Computed values

* ordered ZnS0.2Te0.8 in Cm, point defect Ga_Zn (next to 4 Te), 1 in every 25 substituted: PET-OMat-S (machine-learned potential) substitution energy 0.63 eV
* ZrZn3 in Pm-3m, neutral Zn-on-Zr antisite, 32-atom cell: DFT-HSE06 density of states within about 0.4 eV of the Fermi level 0.499 states/eV per atom